| crystal | symmetry | case | method | remark | ω_max(Γ) [cm^-1] |
|---|---|---|---|---|---|
| C4 Ge1 Si3 | P3m1, #156 | -1.5% biaxial strain in the (0001) plane | GGA-PBEsol | without LO-TO splitting | 913 |